Q: What does PBEsol give for Hg4SeTe3 (I-42m)?
A: The computed VBM–CBM gap is 0.00 eV.

Task: estimate the MACE-MPA-0 (machine-learned potential) result for CdLu3N (Pm-3m).
Answer: softest optical mode frequency at q = 0 (negative if unstable) 72.66 cm^-1

Q: What does PBEsol give for Ti3Ni2Au3 (P-62m)?
A: The elastic constant C33 is 212.0 GPa, the elastic constant C44 is 58.95 GPa, the Poisson's ratio ν_H in the Hill approximation is 0.333, the isotropic aggregate V_P is 4.670 km s⁻¹, the speed of sound (shear waves, polycrystal) is 2.338 km s⁻¹ and the Debye temperature Θ_D from the average sound velocity is 317.3 K.

Q: What does optB86b-vdW give for Cu3Ni (R-3m) (remark: doubtful: it includes the strain energy of another functional's geometry)?
A: The E_form is 0.05 eV/atom.

Q: What does HSE06 give for nickel disilicide (Fm-3m) (+2% biaxial strain in the (001) plane)?
A: The softest optical mode frequency at q = 0 (negative if unstable) is 301.8 cm^-1.

Q: What does r2SCAN give for Ag2TiCl6 (R-3)?
A: The crystallographic density D_x is 3.729 g/cm^3, the mean nearest-neighbour (NN) spacing is 2.407 angstrom, the a-axis lattice constant is 6.548 angstrom, the c-axis length is 17.13 angstrom and the average distance from the Ti site to its 6 nearest neighbors is 2.356 angstrom.

Task: estimate the HSE06 result for Mg2SnS3O (Cm).
Answer: softest optical mode frequency at q = 0 (negative if unstable) 84.99 cm^-1

Task: estimate the HISS result for CdTl4P4S (R3m) (at 1.5 GPa).
Answer: computed VBM–CBM gap 0.33 eV

Q: What does rVV10 give for MnFeO2 (P4/mmm)?
A: The crystallographic density D_x is 5.087 g/cm^3, the mean nearest-neighbour (NN) spacing is 1.978 angstrom, the a-axis lattice constant is 3.957 angstrom, the c-axis length is 2.977 angstrom and the average distance from the O site to its 4 nearest neighbors is 1.978 angstrom.

Task: estimate the optB88-vdW result for CaCu4Sb2 (R-3m).
Answer: electronic density of states near the Fermi level (within about 0.2 eV) 0.265 states/eV per atom

Task: estimate the MACE-MPA-0 (machine-learned potential) result for ordered InP0.4As0.6 (I-4m2).
Answer: G_VRH 23.81 GPa, E_VRH 62.95 GPa, elastic constant C11 97.19 GPa, elastic constant C12 30.33 GPa, elastic constant C13 49.33 GPa and elastic constant C33 78.25 GPa

Q: What does HSE06 give for HfMo2SiC4 (P3m1) (on the lattice of TiMo2SiC4)?
A: The computed VBM–CBM gap is 0.00 eV.

Task: estimate the PBEsol result for Ti3Si (I4/mmm) (on the lattice of Ti3Ge).
Answer: electrical resistivity at 300 K 50.5 uOhm cm

Q: What does HISS give for ordered KTe0.5Se1.5 (Cc) (on the lattice of K2TeS3)?
A: The computed lowest direct bandgap is 2.835 eV.

Q: What does rigid-ion Morse (force field) give for ordered Sr0.2Ca0.8O (C2/m)?
A: The softest optical mode frequency at q = 0 (negative if unstable) is 121.7 cm^-1.

Q: What does vdW-DF2 give for BaAgZn2Ga (Imm2)?
A: The computed VBM–CBM gap is 0.00 eV.